adsorbate-free Rh(111) surface, ordered monolayer of the amine C8H19N (R-NH2 → RNH2*, R = octyl), 4.02 × 10¹⁴ molecules/cm², 1 per cell
functional: rev-vdW-DF2
remark: this kind of calculation missed its lab check; such changes were mostly too negative
ΔΦ: -2.88 eV

non-crystalline In-Zn oxide of metal composition In:Zn = 1:5, O atom (bonded to 1 In and 3 Zn; 2.66 Å from the defect) at an O vacancy with one H 2.6 Å away (charge +1; as H on metal; the missing O was bonded to 1 In and 3 Zn; the metals nearest to the vacant site are Zn at 2.4 Å, Zn at 2.6 Å, Zn at 2.7 Å, In at 2.9 Å and Zn at 3.1 Å)
functional: DFT-r2SCAN
remark: not checked against measurements; a learned potential made the glass; includes a lasting rearrangement of the glass; without the cell's charged background, about 0.2 eV higher per unit of positive charge; with the core hole its sign may differ
initial-state O 1s core-level binding energy shift relative to the O average in the defect-free film: 0.02 eV
initial-state oxygen 1s core-electron binding energy minus that of the same atom without the defect: 0.04 eV

carbon [No. 227], substitutional Zr impurity, charge -1, spin 1/2, about D2d symmetry, nucleus: Zr with 12 C at 1.93 to 2.60 Å, part of the defect and with the most spin
functional: DFT-HSE06
remark: not checked against measurements
quadrupolar coupling constant of ⁹¹Zr: -21.3 MHz
EFG asymmetry parameter η: 0.00

α-cristobalite SiO₂ (101) with silanol number αOH = 4.9 nm⁻² (single silanols), N atom (in a molecule with no bond to the surface; bonded to C and Mo; one of 2 alike) of intact adsorbed Mo(NtBu)2(NMe2)2, adsorbate coverage of 0.61 per nm²
functional: r2SCAN ΔSCF on r2SCAN+rVV10 geometries
remark: not checked against measurements
core-level N 1s binding-energy shift (relative to N bonded to C and Mo in gaseous Mo(NtBu)2(NMe2)2): 1.00 eV
initial-state part of the N 1s shift (relative to N bonded to C and Mo in gaseous Mo(NtBu)2(NMe2)2): 1.54 eV
final-state (screening) part of the N 1s shift (relative to N bonded to C and Mo in gaseous Mo(NtBu)2(NMe2)2): -0.54 eV